Computed values

crystal, system, theory, remark, result
amorphous Al2O3 with 7.2 OH per nm², "N atom (bonded to 2 C and Mo, and to Al of the surface) of intact adsorbed Mo(NMe2)4, coverage 0.90 per nm²", PBEsol ΔSCF on r²SCAN+rVV10 geometries, "its lab check passed, but had no case like this; one small patch, and a learned potential made the glass; the surface is metastable, as it has a lower form; at best metastable, as a reacted form is lower", N 1s XPS peak position on a binding-energy scale zeroed at the adsorbate-free surface's vacuum level and calibrated with one measured line 403.79 eV
bare Cu(111), "N atom (in NO; bonded to O, and to 3 Cu of the surface) of reacted FNO (split into F (on Cu) and NO (on Cu)), coverage 1.14 per nm²", r²SCAN ΔSCF on r²SCAN+rVV10 geometries, "its lab check passed, but had no case like this; other products may be lower", N 1s core-electron binding energy (CEBE) from E_F on a scale anchored to one measured line 399.33 eV
α-cristobalite SiO2(101) slab with single (Q3) silanols at a coverage of 4.9 nm⁻², "N atom (in C4H14N3Zr; bonded to 2 C and Zr; one of 2 alike) of the adsorbed product of the step O-Zr(NMe2)3* + NH3 → O-Zr(NH2)(NMe2)2* + HNMe2 (earlier: Zr(NMe2)4 binds at O-H and loses NMe2 as HNMe2), θ = 0.61 nm⁻²", PBEsol ΔSCF on r²SCAN+rVV10 geometries, "its lab check passed, but had no case like this; the product may have lower forms", N 1s XPS peak position on a binding-energy scale zeroed at the adsorbate-free surface's vacuum level and calibrated with one measured line 403.20 eV
bare amorphous InGaZnO4, "N atom (bonded to 2 C and Sn) of intact adsorbed Sn(NMe2)4, coverage 0.86 per nm²", PBEsol ΔSCF on r²SCAN+rVV10 geometries, "its lab check passed, but had no case like this; one small patch, and a learned potential made the glass", N 1s XPS peak position on a binding-energy scale zeroed at the adsorbate-free surface's vacuum level and calibrated with one measured line 403.74 eV
β-Si3N4(0001) slab terminated by 6.0 NH2 and 6.0 NH per square nanometer of surface, "surface N atom (bonded to 2 H, and to C of the adsorbate; donating an H bond to N; 0.8 Å above the adsorbate-free surface's top heavy atom) beside reacted CO (turned into CH2NO (with NH2 from the slab, on Si)), θ = 0.67 nm⁻²", PBEsol ΔSCF on r²SCAN+rVV10 geometries, "its lab check passed, but had no case like this; other products may be lower", N 1s XPS peak position on a binding-energy scale zeroed at the adsorbate-free surface's vacuum level and calibrated with one measured line 403.46 eV; nitrogen 1s core-electron binding energy shift (ΔCEBE) from the same level in the substrate 2.90 eV
bare Ru(0001), "N atom (in NH2; bonded to 2 H, and to 2 Ru of the surface; one of 2 alike) of the adsorbed product of the step N2H4 → NH2* + NH2* (N2H4 dissociates at its N-N bond), coverage 0.99 per nm²", RPBE ΔSCF on r²SCAN+rVV10 geometries, the product may have lower forms, N 1s core-electron binding energy (CEBE) from E_F on a scale anchored to one measured line 398.06 eV
gaseous tris(dimethylamido)antimony (Sb(NMe2)3), "N atom (bonded to 2 C and Sb; one of 3 alike), molecule in vacuo", r²SCAN ΔSCF on r²SCAN+rVV10 geometries, "its lab check passed, but lacked some of these elements", nitrogen 1s ionisation energy referred to the vacuum level and calibrated against one measured line 403.30 eV; N 1s binding energy shift relative to N bonded to 3 H in gas-phase NH3 -2.22 eV; N 1s initial-state shift vs. N bound to 3 H in NH3(g) 0.11 eV; final-state contribution to the N 1s core-level shift relative to N bonded to 3 H in gas-phase NH3 -2.33 eV
"hydroxylated monoclinic HfO2(-111), with 2.3 terminal OH and 2.3 bridging OH per nm²", "N atom (in C2H7N, which has no bond to the surface; bonded to H and 2 C; donating an H bond to O) of reacted Zr(NMe2)4 (split into C6H18N3Zr (on Hf and O) and C2H7N (with H from the slab, with no bond to the surface)), coverage 0.76 per nm²", HSE06 ΔSCF on r²SCAN+rVV10 geometries, "its lab check passed, but had no case like this; other products may be lower", N 1s XPS peak position on a binding-energy scale zeroed at the adsorbate-free surface's vacuum level and calibrated with one measured line 403.84 eV
"AlN(10-10), with one NH2 on each top Al and one H on each top N", "surface N atom (bonded to 3 Al, and to Al of the adsorbate; 1.6 Å below the adsorbate-free surface's top heavy atom) beside the adsorbed product of the step N-H* + N-AlEt2* → (N)2AlEt* + C2H6 (earlier: AlEt3 monomer binds at N-H and loses Et as C2H6), coverage 1.08 per nm²", r²SCAN ΔSCF on r²SCAN+rVV10 geometries, "its lab check passed, but had no case like this; the product may have lower forms", "N 1s XPS peak position on a binding-energy scale zeroed at the adsorbate-free surface's vacuum level and calibrated with one measured line 400.98 eV; nitrogen 1s core-electron binding energy shift (ΔCEBE) from the same level in the substrate 0.11 eV; N 1s XPS shift due to initial-state effects, measured from the substrate's own peak 0.16 eV; core-hole screening contribution to the N 1s BE shift relative to the substrate signal -0.05 eV"
hydroxylated m-ZrO2(-111) slab with 4.5 bridge-bonded OH per nm² of surface, "N atom (in C6H18N3Zr; bonded to 2 C and Zr, and to Zr of the surface; one of 2 alike) of the adsorbed product of the step O-H* + Zr(NMe2)4 → O-Zr(NMe2)3* + HNMe2, θ = 0.75 nm⁻²", HSE06 ΔSCF on r²SCAN+rVV10 geometries, "its lab check passed, but had no case like this; the product may have lower forms", N 1s XPS peak position on a binding-energy scale zeroed at the adsorbate-free surface's vacuum level and calibrated with one measured line 402.70 eV
"NH2/H-terminated Si(100)-(2×1) (one of each per dimer, all NH2 on the same side of the dimer row)", surface N atom (bonded to 2 H and Si; level with the surface's top heavy atom; one of 4 alike), r²SCAN ΔSCF on r²SCAN+rVV10 geometries, -, nitrogen 1s ionisation energy referred to the vacuum level and calibrated against one measured line 402.50 eV
Ir(111) with a quarter monolayer of O adsorbed at fcc hollows in a (2×2) pattern, "N atom (bonded to 3 Si, and to Ir of the surface) of intact adsorbed trisilylamine, θ = 0.98 nm⁻²", r²SCAN ΔSCF on r²SCAN+rVV10 geometries, "its lab check passed, but had no case like this; at best metastable, as a reacted form is lower", N 1s core-electron binding energy (CEBE) from E_F on a scale anchored to one measured line 397.95 eV
TiN(111) with a mixed O/OH termination (O:OH = 2:1) filling all sites of the next N layer, "N atom (in F2N; bonded to 2 F, and to Ti of the surface) of reacted NF3 (split into F2N (on Ti) and F (on Ti)), θ = 1.08 nm⁻²", r²SCAN ΔSCF on r²SCAN+rVV10 geometries, "its lab check passed, but had no case like this; an idealized termination; other products may be lower", "N 1s core-electron binding energy (CEBE) from E_F on a scale anchored to one measured line 400.76 eV; nitrogen 1s core-electron binding energy shift (ΔCEBE) from the same level in the substrate 3.54 eV; N 1s XPS shift due to initial-state effects, measured from the substrate's own peak 3.16 eV; core-hole screening contribution to the N 1s BE shift relative to the substrate signal 0.38 eV"
Al2O3 (amorphous) contacted on both sides by TiN(001), N atom (bonded to 5 Ti at 2.08 to 2.27 Å and 1 Al at 2.25 Å; in the electrode's outer plane) in a stack, LAK ΔSCF on r²SCAN geometries, "atoms' shifts narrowly missed their lab check; one small model of the interface; the stack has a lower, rebuilt form", BE(N 1s) from the Fermi level after calibration against a single measured line 396.94 eV; XPS binding-energy shift of N 1s referenced to the average line in the electrode's interior -0.12 eV
metal-insulator-metal stack of monoclinic (010) HfO2 with (001) TiN electrodes and an additional oxygen dose of 3.7 × 10¹⁴ atoms/cm², N atom (bonded to 6 Ti at 2.10 to 2.14 Å; 3.0 Å from the defect's centre; 2.1 Å into the electrode from the electrode's outer plane) at O on N's site (4.2 Å into the electrode from the electrode's outer plane) in a stack, r²SCAN ΔSCF, atoms' shifts narrowly missed their lab check; one small model of the interface, BE(N 1s) from the Fermi level after calibration against a single measured line 397.24 eV; N 1s core-electron binding energy (CEBE) minus its mean inside the electrode without the defect 0.08 eV
amorphous Al2O3 between TaN(001) electrodes with 4.8 more O per nm², N atom (bonded to 5 Ta at 2.07 to 2.34 Å; 2.3 Å from the defect's centre; 4.0 Å into the electrode from the electrode's outer plane) at interstitial O (3.3 Å into the electrode from the electrode's outer plane) in a stack, PBEsol ΔSCF on r²SCAN geometries, "atoms' shifts narrowly missed their lab check; one small model of the interface; the stack has a lower, rebuilt form; includes a wider rearrangement of the stack", BE(N 1s) from the Fermi level after calibration against a single measured line 397.41 eV; N 1s core-electron binding energy (CEBE) minus its mean inside the electrode without the defect -1.01 eV; initial-state N 1s CLS vs. the mean electrode-interior line without the defect -0.97 eV; screening term of ΔBE(N 1s) vs. avg. BE inside the electrode without the defect -0.04 eV